DFT results

Compound	Symmetry	Functional	Result
PdMg4La	Pmma, no. 51	DFT (r2SCAN)	first-neighbor distance r(Mg–Pd) 2.68 Å; first-neighbor distance r(La–Pd) 2.98 Å
Hf6GaSb2	P-62m	DFT (r2SCAN)	first-neighbor distance r(Hf–Ga) 2.67 Å; first-neighbor distance r(Hf–Sb) 2.90 Å
SrNiPuO6	C2/c	r2SCAN+U	first-neighbor distance r(Ni–O) 1.88 Å; first-neighbor distance r(Pu–O) 1.94 Å; first-neighbor distance r(Sr–O) 2.49 Å
Sn2Zn3Pt2	P63/mmc, no. 194	DFT (r2SCAN)	first-neighbor distance r(Pt–Zn) 2.51 Å; shortest Zn–Zn bond length 2.52 Å; first-neighbor distance r(Pt–Sn) 2.75 Å
PbRbPO4	P21/m, no. 11	DFT (r2SCAN)	first-neighbor distance r(P–O) 1.53 Å; first-neighbor distance r(Pb–O) 2.33 Å; first-neighbor distance r(Rb–O) 2.90 Å
Ga4Pt5Sr2	Fmmm, no. 69	DFT (r2SCAN)	first-neighbor distance r(Pt–Ga) 2.50 Å; first-neighbor distance r(Sr–Ga) 3.27 Å
Zr3AsSe3	I4132, no. 214	DFT (r2SCAN)	first-neighbor distance r(Zr–As) 2.64 Å; first-neighbor distance r(Zr–Se) 2.75 Å
Ti2MnFeRh2Al2	P-4m2	DFT (r2SCAN)	first-neighbor distance r(Fe–Al) 2.57 Å; first-neighbor distance r(Rh–Al) 2.57 Å; first-neighbor distance r(Ti–Fe) 2.57 Å; first-neighbor distance r(Ti–Rh) 2.57 Å; first-neighbor distance r(Mn–Al) 2.60 Å
CoCu2YRa2O7	Pmmm, no. 47	r2SCAN+U	first-neighbor distance r(Co–O) 1.80 Å; first-neighbor distance r(Cu–O) 1.95 Å; first-neighbor distance r(Y–O) 2.40 Å; first-neighbor distance r(Ra–O) 2.78 Å
Mn3NiO8	R-3m, no. 166	r2SCAN+U+rVV10	first-neighbor distance r(Ni–O) 1.88 Å; first-neighbor distance r(Mn–O) 1.89 Å
NbRb2Se3	P-1, no. 2	r2SCAN+rVV10	first-neighbor distance r(Nb–Se) 2.40 Å; first-neighbor distance r(Rb–Se) 3.46 Å
C8H20AlN3	P-1, no. 2	r2SCAN+rVV10	first-neighbor distance r(H–C) 1.09 Å; first-neighbor distance r(N–C) 1.44 Å; first-neighbor distance r(Al–C) 1.97 Å
RuYAsO	P4/nmm, no. 129	DFT (r2SCAN)	first-neighbor distance r(Y–O) 2.26 Å; first-neighbor distance r(Ru–As) 2.41 Å
RhInZnO4	Imma, no. 74	DFT (r2SCAN)	first-neighbor distance r(Zn–O) 1.96 Å; first-neighbor distance r(Rh–O) 2.07 Å; first-neighbor distance r(In–O) 2.14 Å
Rb5PaSe5	C2/m	r2SCAN+rVV10	first-neighbor distance r(Pa–Se) 2.73 Å; first-neighbor distance r(Rb–Se) 3.22 Å
NpPbLi2Cl8	P-1, no. 2	r2SCAN+U	first-neighbor distance r(Li–Cl) 2.34 Å; first-neighbor distance r(Np–Cl) 2.58 Å; first-neighbor distance r(Pb–Cl) 2.83 Å